1. Nb9Ni4Si (I4/mcm): r2SCAN average Bader volume per Nb atom 15.6 Å³, average Bader volume per Ni atom 14.4 Å³, average Bader volume per Si atom 16.6 Å³
2. lanthanum magnesium titanium oxide La4MgTi3O12 (P-1): r²SCAN+U m_e* 4.90 m0
3. tetragonal TaYBa2O6: r2SCAN average volume per atom 15.1 Å³ per atom
4. NbSbF10 (P-1): GW (G0W0 from r²SCAN) calculated lowest direct bandgap 9.75 eV, Z(VBM) 0.79, quasiparticle weight at the conduction band minimum 0.83, calculated SOC-corrected band gap 9.75 eV, calculated lowest direct energy gap with spin–orbit effects 9.75 eV